Calculations on the gas-phase reaction AlMe2(NEt2) → AlMe2(NHEt) + C2H4 with PBE0-D3(BJ) yield a modulus of the imaginary harmonic frequency of the transition structure of 1197 cm⁻¹, a RTS(C-H) for bond breaking of 1.657 Å, a RTS(N-C) for bond breaking of 1.530 Å and a RTS(N-H) for bond formation of 1.172 Å. With optB88-vdW//rev-vdW-DF2, we obtain for Ru2Si [Pnma, no. 62] a formation energy of -0.3 eV per atom. Calculations on the reaction cyclo[C(CH2CH3)(SiH)CHCHCHCH]* → (EtCp)* + SiH* on Ni-terminated δ-Ni2Si(100) (axes b < a < c) with rev-vdW-DF2 (remark: not checked against measurements) yield a ΔEr (each adsorbed species calculated separately) of -0.07 eV. Calculations on Au on Si's site next to interstitial C in diamond cubic Si [Fd-3m] (charge 0, spin 3/2, about Cs symmetry, nucleus: Si with 4 Si at 2.32 to 2.36 Å, 3.39 Å from the atom with the most spin, mean of 2 alike) with DD-PBE0 on HSE06 geometries (remark: a state with opposed spins is lower; the ground state is unsure) yield a Voronoi spin population of the atom of 0.076 electrons. With HSE06, we obtain for Si on C's site next to a vacancy of C in 4H-SiC [P63mc] (4H polytype, charge -1, spin 1/2, on the quasi-cubic site of C and the quasi-cubic site of C, about C1 symmetry, nucleus: Si with 4 C at 1.89 to 1.90 Å, 6.07 Å from the atom with the most spin) (remark: the isotropic part lacks core polarization) an isotropic part of the ²⁹Si hyperfine tensor of -23.2 MHz and an anisotropic ²⁹Si hyperfine constant b (A∥ = a + 2b) of -2.95 MHz. Calculations on an inhibitor layer of butylphosphonic acid (bound by BuPO3H2 + OH* → PC4H10O3* + H2O) on methylated amorphous SiO2 as a model for SiOCH, with 2.8 Si–CH3 nm⁻² and 1.4 OH nm⁻² (surface cell area 1.45 nm²) with r2SCAN+rVV10 (remark: this method missed its lab check on layers' densities and losses; another form might fill its gaps; one patch of a glass that a learned potential made; the slab may have a lower form) yield a saturated surface coverage, with filling stopped when sites run out or the energy gain per further molecule is more than 0.6 eV below that of the first of 0.7 molecules per nm². Calculations on Ir on Si's site in beta-Si3N4 [P63/m] (charge +1, atom: Ir with 4 N at 1.84 to 1.98 Å, part of the defect) with PBEsol ΔSCF on r2SCAN geometries (remark: such values missed their lab check, which had only other elements; the frozen core may make Ir's shifts too large; less sure, as charge may have moved towards the hole) yield an Ir 4f BE shift referenced to the Ir_i defect with charge -3 of 6.70 eV. Calculations on N on O's site in amorphous In-Zn oxide (In:Zn = 2:1) (at an O site originally bonded to Zn at 1.96 Å, Zn at 2.04 Å, In at 2.13 Å, In at 2.20 Å, Fermi level at the conduction band minimum, against ½N2 and ½O2) with r2SCAN (remark: a learned potential made the glass; not checked against measurements, and a related check on crystals missed; one site in one model) yield an energy of formation for charge state +1 of 5.52 eV and an energy of formation for charge state -1 of 4.49 eV. Calculations on the gas-phase dissociative ionization e⁻ + Mo(dmae)2 → Mo(dmae)⁺ + dmae + 2 e⁻ (dmae: 2-dimethylaminoethoxo) with ωB97M-V//ωB97X-D3(BJ) (remark: not checked against measurements; a ground state's spin is unsure) yield a thermochemical reaction threshold ΔE(0 K) of 10.44 eV. With HSE06 at r2SCAN's lattice, we obtain for the (Va_O + N_O) complex in sinoite (disilicon dinitride oxide) (charge +1, Cs symmetry, local vibrational mode: the highest of 2, an asymmetric Si-N-Si stretch) (remark: its lab check passed, but had no case like this; the structure may be metastable in r2SCAN) a harmonic vibrational frequency of 1378 cm⁻¹. With r2SCAN+rVV10, we obtain for pseudomorphic Ru on fcc Co(110) (remark: this method missed its lab check on wetting) a wetting energy per atom for monolayer 1 (relative to unstrained bulk metal, negative if wetting is favorable) of 0.58 eV, an incremental formation energy per atom of layer 2 vs. unstrained bulk metal of 0.45 eV, an incremental formation energy per atom of layer 3 vs. unstrained bulk metal of 0.68 eV, a formation energy of the first monolayer per unit area, from the bulk metal and the bare substrate of 1.07 J m⁻², a per-atom atomization energy of the first adsorbed monolayer, to free atoms and the bare substrate of 6.09 eV and an energy per film atom to move the first monolayer from on top of the substrate to just below its top layer of 0.04 eV. With HSE06, we obtain for the Σ5 (310)[001] symmetric tilt grain boundary in rutile TiO2 (remark: not checked against measurements; may depend on the cell's size) an interfacial energy of the grain boundary of 0.985 J m⁻². Calculations on the reaction [C2H5O]* + HfCl4 → Cl* + [C2H5O]HfCl3 at a full inhibitor layer of ethanol (bound by EtOH → C2H5O* + ½ H2; 5.9 per nm²), less one molecule per cell, on clean molybdenum (110) surface (surface cell area 1.54 nm²) with rev-vdW-DF2//r2SCAN+rVV10 (remark: not checked against measurements; the reference layer relaxed to a lower form; the top may be a constrained point on the way into the layer) yield an ETS relative to the separated reactants of 0.48 eV. Calculations on a Ga atom (bonded to 4 O at 1.78 to 1.92 Å) in reduced-density amorphous InGaZnO4 (ρ = 5.53 g cm⁻³) (non-defective cell, melt-quench realization 4) with HSE06 on r2SCAN geometries (remark: such values missed their lab check; a learned potential made the glass) yield a nuclear quadrupole coupling constant C_Q of ⁷¹Ga of -27.8 MHz. With rev-vdW-DF2, we obtain for isolated Y atom on substrate-free 1H-NbS2 single layer with a through-thickness S divacancy, one S atom missing from each face at the same lateral site (at its final position after adsorption) an Y Bader charge of 1.53 e, a Hirshfeld spin population of Y, N↑ − N↓ of 0.00 μ_B, a total magnetisation of 0 μ_B, a shortest Y–S distance d_min of 2.56 Å and a shortest Y–Nb distance d_min of 3.04 Å. Calculations on the aqueous half-reaction [MoO2F(OH)(H2O)2] + H⁺ + e⁻ ⇌ [MoOF(OH)2(H2O)2] with ωB97M-V/SMD//B3LYP-D4 with 12 explicit outer waters (remark: the method's mean absolute error on like measurements is 0.19 V) yield an E° vs SHE of 0.39 V. Calculations on the reaction SiH4(g) → SiH3* + H* (dissociative adsorption) at the two atoms of one dimer (bare Si and bare Si) on clean Ge(001)-2×1, with its top layer of Si (2.56 nm² cell) with transition-state theory on HSE06-D3(BJ)//r2SCAN+rVV10 (remark: r2SCAN+rVV10 missed its lab check on barriers) yield a log10 r (r in s⁻¹ per free site), from the gas phase at 1 Torr and 300 °C of 4.4, a log10 r (r in s⁻¹ per free site), from the gas phase at 1 Torr and 400 °C of 4.2, a log10 r (r in s⁻¹ per free site), from the gas phase at 1 Torr and 500 °C of 4.1, a log10[k(300 °C)/s⁻¹], starting from the adsorbed state of 10.3, a log10[k(400 °C)/s⁻¹], starting from the adsorbed state of 10.5 and a log10[k(500 °C)/s⁻¹], starting from the adsorbed state of 10.7. Calculations on the gas-phase ion-pair formation e⁻ + Ir(hfac)(CO)2 → Ir(CO)2⁺ + hfac⁻ + e⁻ (hfac: hexafluoroacetylacetonato) with r2SCAN-D4//ωB97X-D3(BJ) (remark: not checked against measurements; a ground state's spin is unsure) yield a thermochemical reaction threshold ΔE(0 K) of 9.35 eV. Calculations on the initial uptake of bis(ethylcyclopentadienyl)ruthenium after the inhibitor butanal (100 Pa; a layer with a one-molecule gap in each cell wherever it stays) on Ru(0001) (bare) versus SiOCH, represented by methylated amorphous SiO2 with 2.8 Si–CH3 and 1.4 OH per nm² (under 10 Pa of precursor) with transition-state theory on r2SCAN+rVV10 (no better than guessing on published processes) (remark: this method missed its lab check on sticking probabilities; first steps on ideal surfaces, not a film's selectivity; one patch of a glass that a learned potential made; the slab may have a lower form; this approach missed its lab check on selectivity; uptake on Ru(0001) may be too high; uptake on SiOCH may be too high) yield a log10 of the relative uptake rate on Ru(0001) versus SiOCH at 250 °C of 18.6 and a log10 of the relative uptake rate on Ru(0001) versus SiOCH at 350 °C of 15.6. Calculations on the step c-[CH2CH2CH2CHCHCH](ad) → chd(ad) + H(ad) on the (0001) facet of Co (chd: 1,3-cyclohexadiene) with harmonic transition-state theory on rev-vdW-DF2 (remark: this method missed its lab check on barriers) yield a base-10 logarithm of the forward reaction rate constant in s⁻¹ at 200 °C of 9.9, a base-10 logarithm of the forward reaction rate constant in s⁻¹ at 300 °C of 10.4, a base-10 logarithm of the forward reaction rate constant in s⁻¹ at 400 °C of 10.9 and a log10 kb (s⁻¹ per site, unit coverages) at 300 °C of 8.0. With r2SCAN+rVV10//rev-vdW-DF2, we obtain for *CH3NC(CH3)NC + *O → *CH2NC(CH3)NC + *OH on Ni(111) (remark: not checked against measurements) a ΔEr (each adsorbed species calculated separately) of 0.20 eV. Calculations on a Ga atom (neighbours O at 1.78, 1.80 and 1.85 Å; nearest metal In at 3.04 Å; 2.18 Å from the defect) at an O vacancy (charge +1; the missing O was bonded to 3 In and 1 Ga; nearest metals In at 1.9 Å, Ga at 2.2 Å, In at 2.7 Å, In at 3.4 Å and In at 3.6 Å) in amorphous oxide with a metal composition of In:Ga:Zn = 2:1:1 with LAK on r2SCAN geometries (remark: not checked against measurements; a learned potential made the glass; the isotropic part lacks core polarization; this form is never the stable one in HSE06) yield an isotropic ⁶⁹Ga hyperfine interaction A_iso of 549 MHz, a principal ⁶⁹Ga hyperfine coupling constant of smallest magnitude of 502 MHz, an intermediate-magnitude ⁶⁹Ga A-tensor principal component of 503 MHz and a principal value of A(⁶⁹Ga) with the largest magnitude of 642 MHz. With harmonic transition-state theory on RPBE//rev-vdW-DF2, we obtain for the reaction N2O* → NO* + N* on Ir(111) (remark: the reactant is unbound in this method, so this means little) a base-10 logarithm of the forward reaction rate constant in s⁻¹ at 200 °C of 9.7, a base-10 logarithm of the forward reaction rate constant in s⁻¹ at 300 °C of 10.3 and a base-10 logarithm of the forward reaction rate constant in s⁻¹ at 400 °C of 10.7. With PBEsol + Boltzmann transport with a constant mean free path, we obtain for Mg2Hg [Pnma, no. 62] (DFT-r2SCAN optimised structure, b0 < a0 < c0) (remark: the same calculation in r2SCAN missed its lab check; the mean Hall coefficient's sign depends on the scattering that is assumed) an initial slope dρ_H/dB of the ordinary Hall resistivity for B ∥ a at 295 K (negative if electron-like) of 0.320 ×10⁻¹⁰ m³/C, an ordinary Hall coefficient R0 at 295 K in a weak field parallel to b (negative for electron-like carriers) of -2.25 ×10⁻¹⁰ m³/C, an ordinary Hall resistivity per unit field ρH/B at 295 K for weak B along c (negative for electron-like conduction) of 0.577 ×10⁻¹⁰ m³/C and a low-field ordinary Hall constant at 295 K, averaged over field directions (positive if hole-like) of -0.450 ×10⁻¹⁰ m³/C.